Simulation summary

| Crystal | Symmetry | Theory | Lattice constant a [angstrom] | c lattice constant [angstrom] |
|---|---|---|---|---|
| Dy4Ni3Bi8 | P-4m2 | DFT (PBE) | 4.530 | 18.77 |